{"formula": "HfTiSi4", "sg": "F222", "case": "(110) surface, 6.3 Å film", "xc": "optB88-vdW", "vacuum work function [eV]": 3.94}
{"formula": "Cu₂ZrP₂", "sg": "No. 164", "case": "(0001) slab, 6.1 Å thick layer", "xc": "PBEsol", "mean NN distance [Å]": 2.297, "distance between the top and bottom atomic planes of the slab [Å]": 3.763, "shortest nearest-neighbor distance [Å]": 2.197}
{"formula": "Ti₃CN₂", "sg": "No. 12", "case": "(100) slab, 9.0 Å thick layer", "xc": "LDA", "average DOS within approximately ±0.2 eV of the Fermi level [states/eV per atom]": 0.427}
{"formula": "ZrHfN₂", "sg": "No. 123", "case": "(110) slab, 6.8 Å thick layer", "xc": "PBEsol", "vacuum work function [eV]": 2.30}
{"formula": "MnCoAlIn", "sg": "No. 74", "xc": "revPBE", "average DOS within approximately ±0.4 eV of the Fermi level [states/eV per atom]": 0.871, "spin polarization near the Fermi level [%]": -38.38, "largest local spin magnetic moment μ_spin [Bohr magnetons]": 2.547}
{"formula": "Zn₂C", "sg": "No. 136", "case": "(001) slab, 8.2 Å thick layer", "xc": "r²SCAN", "mean NN distance [Å]": 1.964, "distance between the top and bottom atomic planes of the slab [Å]": 6.375, "shortest nearest-neighbor distance [Å]": 1.899}
{"formula": "InGaSe2", "case": "sheet", "xc": "HSE06", "remark": "doubtful", "ionization potential [eV]": 6.35}
{"formula": "WSiC₂", "sg": "No. 160", "case": "(112̄0) slab, 9.3 Å thick layer", "xc": "PBE", "vacuum work function [eV]": 4.61}
{"formula": "AlN", "case": "(0001)-oriented film, around 15 angstroms thick, outermost aluminum swapped out for indium", "xc": "PBEsol", "ionization potential [eV]": 2.63}
{"formula": "Si5C2Ge3", "sg": "Cm", "xc": "MACE-MPA-0 (machine-learned potential)", "Hill-averaged shear modulus G_H [GPa]": 35.80, "Young's modulus (Voigt–Reuss–Hill average) [GPa]": 94.99, "ν_VRH": 0.327, "hardness (Vickers, empirical estimate) [GPa]": 5.406, "polycrystalline P-wave velocity [km/s]": 5.964, "shear sound speed (polycrystalline) [km/s]": 3.027}
{"formula": "Si₁₂ON₁₅", "sg": "No. 1", "xc": "PBE", "largest local spin magnetic moment μ_spin [Bohr magnetons]": 0.113}
{"formula": "GeSe", "sg": "I4/mmm", "xc": "r²SCAN", "theoretical E_gap [eV]": 0.00, "observed": "GeSe (orthorhombic): band gap 1.2 eV (approximate value)"}
{"formula": "Al₂InN₃", "sg": "No. 164", "xc": "PBE", "volume [Å^3/atom]": 9.9}
{"formula": "Co₃Ag", "sg": "No. 139", "case": "(100) slab, 5.5 Å thick layer", "xc": "PBE", "mean NN distance [Å]": 2.543, "distance between the top and bottom atomic planes of the slab [Å]": 4.150, "shortest nearest-neighbor distance [Å]": 2.497}
{"formula": "6H-ZnS", "case": "(101̄0) slab, 11.1 Å thick layer", "xc": "HSE06@PBE", "theoretical lowest direct band-gap energy E_dir [eV]": 1.995, "observed": "bulk ZnS (6H, P63mc): band gap 3.84 eV"}
{"formula": "Ni", "case": "(111) film, about 14 Å thick, with Fe for the outermost Ni", "xc": "PBEsol", "net magnetic moment μ [Bohr magnetons per atom]": 1.11}